Ti + Ni system (two neutral atoms in free space), lowest-energy state found, with respect to the isolated atoms by scalar-relativistic LDA (remark: not checked against measurements) → interaction potential at an internuclear distance of 0.2 Å 11303.4 eV, interaction potential at an internuclear distance of 0.25 Å 6870.0 eV, interaction potential at an internuclear distance of 0.3 Å 4400.3 eV, interaction potential at an internuclear distance of 0.35 Å 2971.3 eV, interaction potential at an internuclear distance of 0.4 Å 2101.0 eV, interaction potential at an internuclear distance of 0.45 Å 1526.9 eV
an isolated pair of neutral Si and Hg atoms, lowest electronic state found, relative to the separate atoms by scalar-relativistic r²SCAN (remark: not checked against measurements) → interaction potential at an internuclear distance of 0.6 Å 906.4 eV, interaction potential at an internuclear distance of 0.7 Å 543.1 eV, interaction potential at an internuclear distance of 0.8 Å 339.7 eV, interaction potential at an internuclear distance of 0.9 Å 213.0 eV, interaction potential at an internuclear distance of 1 Å 133.6 eV, interaction potential at an internuclear distance of 1.1 Å 84.57 eV